compound; space group; case; method; remark; result
InRh2Zn; Fm-3m, cubic; -; r2SCAN+SOC; -; N(E) within ~0.2 eV of E_F 0.312 states/eV per atom
Al2Ga2YLa; P-3m1, trigonal; -; DFT-HSE06; -; N(E) within ~0.2 eV of E_F 0.440 states/eV per atom
PdF3; R-3c; -; TPSS; -; N(E) within ~0.2 eV of E_F 0.618 states/eV per atom
CoMo2B2; Immm, orthorhombic; -0.5% biaxial strain parallel to (001); rev-vdW-DF2; -; N(E) within ~0.2 eV of E_F 0.538 states/eV per atom
NiSi; P4/nmm, tetragonal; lattice parameters set to PdSi values; DFT-PBEsol; -; "N(E) within ~0.2 eV of E_F 0.398 states/eV per atom; ⟨v_F⟩ 5.077 10⁵ m/s"
Ag2LaSi2; I4/mmm, tetragonal; -; DFT-r2SCAN; -; "N(E) within ~0.2 eV of E_F 0.247 states/eV per atom; intraband plasma frequency ω_p (isotropic average) 4.284 eV; intraband plasma frequency ω_p (E ∥ ab) 4.356 eV; c-axis unscreened plasma energy 4.135 eV; product of resistivity and electron mean free path, averaged over directions 20.87 10⁻¹⁶ Ω m²; resistivity–mean free path product in the basal plane 21.62 10⁻¹⁶ Ω m²"
L12 TiIr3; Pm-3m; -1% biaxial strain in the (111) plane; DFT-PBEsol; -; "N(E) within ~0.2 eV of E_F 0.649 states/eV per atom; ⟨v_F⟩ 5.019 10⁵ m/s; strain-induced change in total energy 6.825 meV/atom; mean biaxial stress (tension positive) -7.997 GPa"
InAu2Sb; Pm; -1.5% uniaxial strain along [010]; DFT-PBEsol; -; "N(E) within ~0.2 eV of E_F 0.393 states/eV per atom; ⟨v_F⟩ 8.986 10⁵ m/s; strain-induced change in total energy 0.628 meV/atom; axial stress under uniaxial loading (tensile positive) -0.526 GPa"
CrSc2N3; I4/mmm, tetragonal; -; r2SCAN+SOC; not the ground state; "N(E) within ~0.2 eV of E_F 0.071 states/eV per atom; max. atomic spin moment m_s 2.810 Bohr magnetons; maximum on-site orbital magnetic moment (absolute value) 0.029 Bohr magnetons"
Re3Ir; Pm-3m, cubic; -; DFT-PBEsol; -; "N(E) within ~0.2 eV of E_F 0.746 states/eV per atom; ⟨v_F⟩ 5.553 10⁵ m/s; intraband plasma frequency ω_p (isotropic average) 7.819 eV; product of resistivity and electron mean free path, averaged over directions 5.821 10⁻¹⁶ Ω m²"
AgAuIn4; P4/mmm; -; DFT-PBEsol; -; "N(E) within ~0.2 eV of E_F 0.372 states/eV per atom; intraband plasma frequency ω_p (isotropic average) 7.460 eV; intraband plasma frequency ω_p (E ∥ ab) 7.499 eV; c-axis unscreened plasma energy 7.380 eV; product of resistivity and electron mean free path, averaged over directions 10.96 10⁻¹⁶ Ω m²; resistivity–mean free path product in the basal plane 10.83 10⁻¹⁶ Ω m²"
RhZr2Mg; P4mm, tetragonal; +0.5% axial strain in the [110] direction; DFT-r2SCAN; -; "N(E) within ~0.2 eV of E_F 0.464 states/eV per atom; ⟨v_F⟩ 4.221 10⁵ m/s; strain-induced change in total energy 0.177 meV/atom; axial stress under uniaxial loading (tensile positive) 0.621 GPa"